Compound; System; Theory; HOMO energy [eV]; LUMO energy (may be a diffuse state) [eV]; Continuum solvation energy [kJ/mol]; Dipole moment (about the center of mass) [D]
aqueous C4H16N3³⁺; "singlet, protonated at amine N ×3; ligand, in any protonation state: diethylenetriamine"; ωB97M-V/SMD//B3LYP-D4 with no outer waters; -13.125; 0.851; -1824.6; 3.74
aqueous-phase [Zn(C₃H₂O₄)(OH)(H₂O)₃]−; "distorted trigonal bipyramidal, singlet, ligand bound by 1 carboxyl O; ligand, in any protonation state: malonate"; ωB97M-V/SMD//B3LYP-D4 with no outer waters; -9.640; 0.572; -329.7; 10.34